DFT results

Within PBEsol, MnFe2PtNi2 (space group P4mm) (remark: not the ground state) is found to have an a-axis length of 2.622 Å, a lattice constant c of 10.47 Å, a ρ of 11.05 g/cm³, a mean nearest-neighbour distance of 2.507 Å and a closest atom–atom distance of 2.474 Å.

V substituting for Al (6-fold site) in delta-Pd2Al3 (space group P-3m1) (1 in 18) was studied in HSE06, where its ΔE_sub equals 1.58 eV.

The (100) surface of SrScIn (space group P4/nmm) (4.9 Å film) was studied in HSE06 (remark: doubtful: it includes the strain energy of another functional's geometry), where its specific surface energy equals 0.83 J m-2.

An atomically thin sheet of NbWSSe₃ (space group #31) (4 ML) was studied in r2SCAN (remark: doubtful), where its work function Φ equals 5.67 eV.

Within LDA, the neutral sulfur self-interstitial (Sᵢ) in La₆NSe₃S₂ (space group #12) (vs. pure elements, 36 atoms/cell) (remark: doubtful: it includes the strain energy of another functional's geometry) is found to have a defect formation enthalpy ΔH_f of -2.82 eV.

Within PBEsol, the neutral platinum self-interstitial (Ptᵢ) in Y₈Pt₃PSe₄ (space group #166) (vs. pure elements, 32 atoms/cell) is found to have a defect formation enthalpy ΔH_f of 0.62 eV.

TaW2Mo4 (space group I4mm) was studied in vdW-DF2 (remark: doubtful: it includes the strain energy of another functional's geometry), where its ΔH_f equals 0.00 eV atom⁻¹.

Within r2SCAN+SOC, the (100) surface of Sr2SnSb2 (space group P4/mbm) (16.4 Å film) is found to have a specific surface energy of 0.34 J m-2.

Within r2SCAN, a sulfur-on-nitrogen substitution (SN) in Zr₄N (space group #221) (1 of 8 replaced) is found to have a N(E) within ~0.4 eV of E_F of 0.787 states/eV per atom.

Within PET-MAD-S 1.6 (machine-learned potential), Mg3Au2In (space group Pmc21) (remark: without LO-TO splitting) is found to have a top zone-centre optical mode of 274 cm⁻¹.

Within GAM, a lutetium-on-titanium substitution (LuTi) in columbite TiO₂ (1 of 16 replaced) (remark: doubtful: it includes the strain energy of another functional's geometry) is found to have a ΔE_sub of 1.27 eV.

A sheet of HfZrTi2Se8 (space group C2/m) (2 layers) was studied in r2SCAN+D3(BJ) (remark: doubtful: the gap is so narrow that the bands may be crossed or inverted), where its computed energy band gap equals 0.13 eV.